formula & case & method & remark & energy referenced to the AbC AcB stacking order [meV per unit cell] \\
\hline
a bilayer of SnSSe (Se-Sn-S from the bottom) on SnSe2 in AbC BaC stacking & sites lettered from the bottom, anions in capitals, strained to a common lattice & HSE06-D3(BJ) on r²SCAN+rVV10 geometries & not checked against measurements; sensitive to the layer spacing, which this method didn't relax & 6.61 \\